orthorhombic Co1 Fe4 Ni3 Pt4 in Imm2
functional: GAM
remark: doubtful: it includes the strain energy of another functional's geometry
formation energy: -0.15 eV/atom

orthorhombic Fe1 La1 Si2 in Cmcm, (100) slab, 6.2 Å film
functional: r²SCAN
net magnetic moment: 0.58 μB/atom

tetragonal Ni6 Pd1 in I4/mmm, Au replacing Pd, 1 in 5
functional: GGA-PBEsol
density of states within about 0.4 eV of the Fermi level: 1.502 states/eV per atom
spin polarisation near the Fermi level: -63.42 %
net spin moment of the cell: 19.67 μB
largest spin moment on one atom: 0.683 μB

tetragonal S2 Se3 Te1 Zn6 in P-4m2, neutral missing Zn atom (site 3 of 3), 24-atom cell
functional: WC
remark: doubtful: the moment doesn't fit the electron count, so bands are partly filled on this k-mesh
net spin moment of the cell: 0.512 μB
largest spin moment on one atom: 0.210 μB